First-principles data

Q: What does RPA+rSE@PBEsol//r2SCAN+rVV10 give for aniline adsorbed on bare Si(100), with buckled dimers (p(2×2)) (coverage 0.85 per nm², intact) (remark: this method missed its lab check)?
A: The E_ads (negative for stable adsorption) is -2.27 eV.

Q: What does rev-vdW-DF2//r2SCAN+rVV10 give for the reaction N-SiH2(NEt2)* + N → N-SiH2(NEtCHMe)* + NH (hydrogen abstraction by a radical; following N-H* + SiH2(NEt2)2 → N-SiH2(NEt2)* + HNEt2; the grafted Si is bonded to one NH of the surface) on β-phase Si3N4(0001) at coverages of 6.0 NH2 nm⁻² and 6.0 NH nm⁻² (A_cell = 1.50 nm²) (remark: not checked against measurements)?
A: The energy of reaction ΔE_r (reactants and products both separated) is 0.28 eV, the ΔE (separated reactants → adsorbed products, before desorption) is 0.08 eV and the ΔE_des (gaseous product) is 0.20 eV.

Q: What does DD-PBE0 give for the O-site N dopant in amorphous InGaZnO (In/Ga/Zn = 1/1/2) (O site with Ga–O = 1.83 Å and Zn–O = 1.95, 1.97, 2.05 Å before defect formation) (remark: a learned potential made the glass; not checked against measurements, and a related check on crystals missed; one site in one model)?
A: The O vacancy filling energy relative to ½N2 (q = 0 empty, q = -1 filled, E_F at the CBM, negative if exothermic) is -0.50 eV and the O vacancy filling energy relative to ½N2 (q = +2 empty, q = -1 filled, E_F at the CBM, negative if exothermic) is -2.12 eV.

Q: What does B2GP-PLYP-D3(BJ)//ωB97X-D3(BJ) give for gaseous VOBr3 (name: tribromooxovanadium) (remark: not checked against measurements)?
A: The first adiabatic ionization energy is 10.53 eV, the EA_v is 2.29 eV, the electron affinity (adiabatic) is 2.85 eV and the first VDE of the corresponding monoanion is 3.04 eV.

Q: What does optB88-vdW//r2SCAN+rVV10 give for the reaction AlMe2(OiPr) → AlC4H10O* + CH3* (AlMe2(OiPr) = isopropoxodimethylaluminium) at a full inhibitor layer of bis(dimethylamino)dimethylsilane (bound by SiMe2(NMe2)2 → SiC4H12N* + C2H6N*; 1.3 per nm²), less one molecule per cell, on bare W(110) (1.48 nm² cell) (remark: not checked against measurements)?
A: The transition-state energy relative to the separated reactants is -2.36 eV, the activation barrier from the adsorbed state is 0.03 eV, the change in transition-state energy due to the inhibitor (inhibited − uninhibited, most favorable site on each) is 0.18 eV and the ΔE, separated reactants → adsorbed products is -2.58 eV.

Q: What does r2SCAN on PBEsol geometries give for a random distribution of rhenium vacancies in Al6 Re1 (Cmcm, No. 63) (6.1 defects per 100 lattice sites, i.e. 43% of the Re sublattice) (remark: the perfect host distorts too)?
A: The DOS at E_F is 0.34 states/(eV atom).

Task: estimate the HSE06-D3//r2SCAN+rVV10 result for ZrCp(NMe2)3 adsorbed on bare amorphous InGaZnO4 (coverage 0.86 per nm², reacted: split into ZrC9H17N2 (on O and Zn) and C2H6N (on Ga), 1 Zr-N bond opened) (remark: not checked against measurements; one small patch, and a learned potential made the glass; other products may be lower).
Answer: ΔE_ads, reactive, from the gas phase (exothermic < 0) -4.13 eV

Q: What does HSE06 (partly with r2SCAN force constants) + T-matrix and Boltzmann transport give for a substitutional Rh impurity at the Si site (RhSi) in 4H-carborundum (P6_3mc, No. 186) (4H, hexagonal silicon site, +1 charge state, electron-phonon scattering neglected, isotropic average) (remark: the same calculation in r2SCAN missed its lab check on dopants that give free carriers; the defect's scattering is probably a little low; from a small supercell, whose images affect the defect strongly)?
A: The defect concentration for a 10% reduction in lattice thermal conductivity at 300 K is 1.3e+18 per cm³ and the defect concentration for a 50% reduction in lattice thermal conductivity at 300 K is 4.6e+19 per cm³.

Task: estimate the DFT (r2SCAN) result for the O-site N dopant in amorphous InGaZnO (In/Ga/Zn = 4/2/3) (Q = 0, N coordination: 1 × Zn at 1.90 Å, 2 × In at 2.09, 2.22 Å) (remark: a learned potential made the glass).
Answer: Bader effective charge of that N -1.13 e

Q: What does DFT-PBEsol give for La,Ga-codoped polar orthorhombic (Pca2_1) Hf0.5Zr0.5O2 with La on 6.25% and Ga on 6.25% of the cation sites and compensating vacancies on 3.12% of the O sites (fully relaxed, single Hf14Zr14La2Ga2O62 SQS) (remark: not checked against measurements)?
A: The lattice parameter a is 5.253 Å, the lattice parameter b is 5.037 Å and the unit-cell parameter c is 5.105 Å.

Q: What does ωB97M-V/SMD//B3LYP-D4 give for silicon–oxygen bond rupture in a cluster model of P2O5–SiO2 glass, SiF3-OPO(OH)2, through acid hydrolysis with the H3O⁺ ion in aqueous media (3 additional explicit water molecules, 1 M etchant, associative mechanism) (remark: this method missed its lab check; probably too high, as the hydronium must stay beside the bond)?
A: The activation free energy at 25 °C (largest rise from the reactants or any earlier minimum, on or off the pathway) is 35.6 kJ/mol and the log10 of the Eyring rate constant per bond (s⁻¹) at 25 °C and 1 M etchant is 6.6.

Q: What does ωB97M-V//ωB97X-D3(BJ) give for the gas-phase dissociation Fe(CO)2(NO)2⁻ → Fe(CO)2(NO)⁻ + NO (remark: not checked against measurements; spin-contaminated; a ground state's spin is unsure)?
A: The dissociation energy at 0 K is 1.55 eV.